{"compound": "gas-phase ion-pair formation e⁻ + Ir(allyl)(CO) → Ir(allyl)⁻ + CO⁺ + e⁻", "method": "CCSD(T)//ωB97X-D3(BJ)", "remark": "not checked against measurements", "thermochemical threshold at 0 K [eV]": 15.65}
{"compound": "aqueous oxidation of the Ge-Ge bond of GeH2(GeH3)-GeH3 (a cluster model of germanium) by H2O2 with NH3", "system": "3 further explicit waters, etchant at 1 mol/L, its parts already together, one-step oxidation", "method": "ωB97M-V/SMD//B3LYP-D4", "remark": "this method missed its lab check; probably too high, as this functional overestimates saddles with a long O-O bond", "electronic energy of the transition state relative to the separated reactants (2 Ge-O bonds form, Ge-Ge breaks and O-O breaks) [kJ/mol]": 88.6}
{"compound": "a-InGaZnO4 (cooling rate 3 K/ps)", "system": "Ga atom (bonded to 4 O; 2.38 Å from the defect) at interstitial H (charge -1; as H on metal; nearest metals Zn at 1.7 Å, In at 2.0 Å, Ga at 2.4 Å, Zn at 3.0 Å and Ga at 3.1 Å)", "method": "r²SCAN", "remark": "such values missed their lab check; a learned potential made the glass; usually not the lowest form at this charge", "C_Q(⁷¹Ga) [MHz]": -20.0, "η (EFG)": 0.74}
{"compound": "pristine (0001) facet of α-phase Al2O3", "system": "surface Al atom (bonded to 3 O, and to C of the adsorbate; 0.2 Å above the adsorbate-free surface's top heavy atom) beside intact adsorbed GaEt3, coverage 0.73 per nm²", "method": "HSE06 ΔSCF on r2SCAN+rVV10 geometries", "remark": "its lab check passed, but had no case like this; its calibration, in a metal, may not carry over; at best metastable, as a reacted form is lower", "aluminum 2p3/2 ionisation energy referred to the adsorbate-free surface's vacuum level after calibration against a single measured line [eV]": 78.97}